Simulation summary

Sb2SO6 (Ccce) | TASK | onset of strong absorption (10 per μm): 4.043 eV | reflectance at 589 nm: 14.14 % | refractive index at 589 nm: 2.205 | extinction coefficient at 589 nm: 0.000 | refractive index at 193 nm: 2.440 | extinction coefficient at 193 nm: 1.200